Computed values

Task: estimate the r²SCAN result for K2NaAlAs2O6 (space group P-3m1).
Answer: crystal density 3.78 g/cm³ and cohesive energy per atom 4.39 eV/atom

Task: estimate the GGA-PBE result for Li₄BrCl₃ (space group R3̄).
Answer: crystal density 2.13 g/cm³, energy above the lowest-energy combination of other phases 66 meV per atom and cohesive energy per atom 3.25 eV/atom

Task: estimate the r²SCAN result for NiMg₂H₄ (space group I4̄2m).
Answer: crystal density 2.68 g/cm³, energy above the lowest-energy combination of other phases 41 meV per atom and cohesive energy per atom 2.74 eV/atom
Measurements on NiMg2H4 (C2/c) find a density of 2.72 g/cm³.

Q: What does r²SCAN give for Ni₁₁Mg (space group P3̄m1)?
A: The crystal density is 8.52 g/cm³, the energy above the lowest-energy combination of other phases is 37 meV per atom, the cohesive energy per atom is 4.41 eV/atom and the DOS at the Fermi level is 0.94 per eV per atom.

Q: What does r²SCAN give for Os₂UP₂ (space group I4/mmm)?
A: The crystal density is 14.30 g/cm³, the energy above the lowest-energy combination of other phases is 47 meV per atom, the cohesive energy per atom is 6.37 eV/atom and the DOS at the Fermi level is 0.32 per eV per atom.

Q: What does r2SCAN+rVV10 give for TlCd₂BaSb₃ (space group Imm2)?
A: The crystal density is 7.14 g/cm³, the energy above the lowest-energy combination of other phases is 23 meV per atom and the cohesive energy per atom is 2.70 eV/atom.

Task: estimate the r2SCAN+U+rVV10 result for BaMn2O4 (space group P21/c).
Answer: crystal density 5.26 g/cm³ and energy above the lowest-energy combination of other phases 14 meV per atom

Q: What does r²SCAN give for RuUKO₆ (space group F4̄3m)?
A: The crystal density is 6.10 g/cm³ and the cohesive energy per atom is 5.50 eV/atom.

Task: estimate the r²SCAN result for SrCl₂O₈ (space group I4̄).
Answer: crystal density 3.06 g/cm³, energy above the lowest-energy combination of other phases 107 meV per atom and cohesive energy per atom 3.16 eV/atom
Experiment gives SrCl2O8 (phase not stated) a density of 3 g/cm³ (298 K).

Q: What does r²SCAN give for Mg₄AsPN₆ (space group Cm)?
A: The crystal density is 3.49 g/cm³ and the cohesive energy per atom is 4.37 eV/atom.

Task: estimate the r²SCAN result for L21 AlZrPd₂.
Answer: crystal density 8.27 g/cm³, energy above the lowest-energy combination of other phases 17 meV per atom and DOS at the Fermi level 0.65 per eV per atom

Q: What does r²SCAN give for LiRuO3 (space group R32)?
A: The crystal density is 5.06 g/cm³, the energy above the lowest-energy combination of other phases is 22 meV per atom and the cohesive energy per atom is 4.72 eV/atom.

Q: What does r²SCAN give for NiRe₂W (space group Cmcm)?
A: The crystal density is 18.34 g/cm³, the cohesive energy per atom is 6.94 eV/atom and the DOS at the Fermi level is 0.75 per eV per atom.

Task: estimate the r2SCAN+rVV10 result for CaP₂O₄F₄ (space group C2/c).
Answer: crystal density 2.87 g/cm³, energy above the lowest-energy combination of other phases -2 meV per atom and cohesive energy per atom 5.14 eV/atom

Q: What does r²SCAN give for pyrite-type ZnS₂?
A: The crystal density is 4.09 g/cm³, the energy above the lowest-energy combination of other phases is 145 meV per atom and the cohesive energy per atom is 2.97 eV/atom.

Task: estimate the r2SCAN+U result for Pt₃CoO₆ (space group Cmmm).
Answer: crystal density 10.99 g/cm³ and energy above the lowest-energy combination of other phases -35 meV per atom